First-principles data

r²SCAN+rVV10 gives a freestanding rutile-type TiO₂ (P42/mnm) nanosheet with (101) faces and a thickness of 6 cation layers (2×1 surface unit cell, area 50 Å², HF adsorbed on both sides, 5 on each) (remark: not checked against measurements) a surface stress along the cell's 9.17 Å edge (positive if tensile) of -1.19 N/m, a surface stress perpendicular to the cell's 9.17 Å edge (positive if tensile) of -0.93 N/m and a magnitude of the shear surface stress along the cell's 9.17 Å edge of 0.29 N/m.